DFT results

* Nb2 Ru3 Si3 V1 (space group Amm2): DFT-PBEsol density of states within about 0.2 eV of the Fermi energy 0.819 states/eV per atom